Simulation summary

At the optPBE-vdW level, IrBiO4 (P-1) shows a density of electronic states g(E) within roughly 0.4 eV on either side of the Fermi level of 0.565 states/eV per atom. According to r²SCAN-L, Al4B4N7P (Pm) has a density of electronic states g(E) within roughly 0.4 eV on either side of the Fermi level of 0.103 states/eV per atom. At the AM05 level, Bi incorporated on the Ge sublattice (Bi(Ge)) in YGeS (I4/mmm) (1/10 substitution) shows a density of electronic states g(E) within roughly 0.4 eV on either side of the Fermi level of 0.350 states/eV per atom. According to GGA-PBEsol, Se incorporated on the P sublattice (Se(P)) in Al3N2P (I-4m2) (1/9 substitution) has a density of electronic states g(E) within roughly 0.4 eV on either side of the Fermi level of 0.077 states/eV per atom. According to GGA-PBEsol, a neutral Ge vacancy (V(Ge)) in SnGeSi (P-3m1) (24-site supercell) has a density of electronic states g(E) within roughly 0.4 eV on either side of the Fermi level of 0.291 states/eV per atom. At the OFR2 level, Mg2IrSi2 (P4/mbm) shows a density of electronic states g(E) within roughly 0.4 eV on either side of the Fermi level of 0.178 states/eV per atom. At the r²SCAN+rVV10 level, TaIrSi (Pnma) shows a density of electronic states g(E) within roughly 0.4 eV on either side of the Fermi level of 0.263 states/eV per atom. At the N12-SX level, Ag incorporated on the Mg sublattice (Ag(Mg)) in BaCaMg (I4mm) (1/9 substitution) shows a density of electronic states g(E) within roughly 0.4 eV on either side of the Fermi level of 0.875 states/eV per atom. According to SOGGA, a neutral Si antisite on the Rh site (Si(Rh)) (11-fold site) in NbRh5Si (P4/mmm) (28-site supercell) has a density of electronic states g(E) within roughly 0.4 eV on either side of the Fermi level of 0.660 states/eV per atom. At the GGA-PBEsol level, Ca3AuAl3Ge2 (P31m) shows a density of electronic states g(E) within roughly 0.4 eV on either side of the Fermi level of 0.220 states/eV per atom. According to r²SCAN, Fe3IrSi4 (R3) has a density of electronic states g(E) within roughly 0.4 eV on either side of the Fermi level of 0.489 states/eV per atom, a degree of spin polarisation around EF of -58.02 % and a maximum local spin moment of 1.250 μ_B. According to HSE12, a neutral Y interstitial (Y(i)) in YCu3Al2 (P6/mmm) (54-site supercell) has a density of electronic states g(E) within roughly 0.4 eV on either side of the Fermi level of 0.333 states/eV per atom. According to MS-B86bl, P incorporated on the C sublattice (P(C)) (site 2 of 2) in Si7C (Cm) (1/4 substitution) has a density of electronic states g(E) within roughly 0.4 eV on either side of the Fermi level of 0.097 states/eV per atom. According to GGA-PBEsol, Sc incorporated on the Mo sublattice (Sc(Mo)) in ZrMo2VS8 (Imm2) (1/4 substitution) has a density of electronic states g(E) within roughly 0.4 eV on either side of the Fermi level of 0.631 states/eV per atom, a total spin magnetic moment of the cell of 0.005 μ_B and a maximum local spin moment of 0.047 μ_B. At the r²SCAN+D3(BJ) level, Sb substituting for Ti in D022 TiAl3 (I4/mmm) (20% Sb) shows a density of electronic states g(E) within roughly 0.4 eV on either side of the Fermi level of 0.370 states/eV per atom. According to r²SCAN+SOC, a neutral B interstitial in Nb4Ir3Rh (Pmmm) (32-atom cell) has a density of electronic states g(E) within roughly 0.4 eV on either side of the Fermi level of 0.719 states/eV per atom. At the vdW-DF-cx level, a neutral Ru antisite on the Rh site (Ru(Rh)) (site 2 of 2) in Ru2Rh3CoAl6 (I4/mmm) (24-site supercell) shows a density of electronic states g(E) within roughly 0.4 eV on either side of the Fermi level of 0.375 states/eV per atom. At the vdW-DF3-opt1 level, Nb3Si2 (P4/mbm) shows a density of electronic states g(E) within roughly 0.4 eV on either side of the Fermi level of 0.596 states/eV per atom. At the HSE level, Cu incorporated on the Ni sublattice (Cu(Ni)) in HfPdNiAl (P63mc) (1/8 substitution) shows a density of electronic states g(E) within roughly 0.4 eV on either side of the Fermi level of 0.396 states/eV per atom. At the r²SCAN level, Zn incorporated on the Ni sublattice (Zn(Ni)) in CoPt9Ni2 (P4/mmm) (1/8 substitution) shows a density of electronic states g(E) within roughly 0.4 eV on either side of the Fermi level of 1.012 states/eV per atom, a degree of spin polarisation around EF of -30.43 %, a total spin magnetic moment of the cell of 23.16 μ_B and a maximum local spin moment of 2.298 μ_B. According to GGA-PBEsol, Fe incorporated on the Co sublattice (Fe(Co)) in CoAgCu6 (P4/mmm) (1/4 substitution) has a density of electronic states g(E) within roughly 0.4 eV on either side of the Fermi level of 0.690 states/eV per atom, a degree of spin polarisation around EF of -55.37 %, a total spin magnetic moment of the cell of 5.937 μ_B and a maximum local spin moment of 2.712 μ_B. At the GGA-PBEsol level, Ru substituting for Fe (next to 6 Fe and 2 Mn) in MnFe4Co2 (Fmm2) (12.5% Ru) shows a density of electronic states g(E) within roughly 0.4 eV on either side of the Fermi level of 1.111 states/eV per atom, a degree of spin polarisation around EF of -18.38 %, a total spin magnetic moment of the cell of 25.88 μ_B and a maximum local spin moment of 2.589 μ_B. According to HSE, Sn substituting for Si in B20 NiSi (P213) (6.25% Sn) has a density of electronic states g(E) within roughly 0.4 eV on either side of the Fermi level of 0.256 states/eV per atom. At the r²SCAN level, Ta5Sb4 (I4/m) shows a density of electronic states g(E) within roughly 0.4 eV on either side of the Fermi level of 0.381 states/eV per atom. According to HSE, Sc3InS (R-3m) has a density of electronic states g(E) within roughly 0.4 eV on either side of the Fermi level of 0.469 states/eV per atom. According to HLE17, TaNbVN3 (P3m1) has a density of electronic states g(E) within roughly 0.4 eV on either side of the Fermi level of 0.216 states/eV per atom. At the r²SCAN+D3(BJ) level, a neutral Sn-on-Ta antisite in TaSnS2Se2 (P-3m1) (24-atom cell) shows a density of electronic states g(E) within roughly 0.4 eV on either side of the Fermi level of 0.253 states/eV per atom. At the r²SCAN level, a neutral Rb interstitial in RbO8 (P4/mmm) (36-atom cell) shows a density of electronic states g(E) within roughly 0.4 eV on either side of the Fermi level of 0.444 states/eV per atom. At the optB88-vdW level, Au incorporated on the Sn sublattice (Au(Sn)) (site 1 of 7) in CdSn7O8 (P4mm) (1/14 substitution) (remark: doubtful: the cells may differ in a second way, such as a distortion that only some of them made, so their differences needn't come from the stated change) shows a density of electronic states g(E) within roughly 0.4 eV on either side of the Fermi level of 0.101 states/eV per atom. According to HSE, Ba substituting for Sr in β-SrSi2 (I41/amd) (1 in 10) has a density of electronic states g(E) within roughly 0.4 eV on either side of the Fermi level of 0.252 states/eV per atom. At the GGA-PBEsol level, Au substituting for Sn in NiAs-type PtSn (P63/mmc) (1 in 16) shows a density of electronic states g(E) within roughly 0.4 eV on either side of the Fermi level of 0.363 states/eV per atom. According to r²SCAN, Ta incorporated on the vanadium sublattice (Ta(V)) in YV4Fe8 (I4/mmm) (1/8 substitution) (remark: doubtful) has a density of electronic states g(E) within roughly 0.4 eV on either side of the Fermi level of 0.771 states/eV per atom, a degree of spin polarisation around EF of -2.90 %, a total spin magnetic moment of the cell of 21.35 μ_B and a maximum local spin moment of 2.309 μ_B.